First-principles data

* GdTi2Ni3Sn3 in P3m1: r2SCAN bulk modulus 110 GPa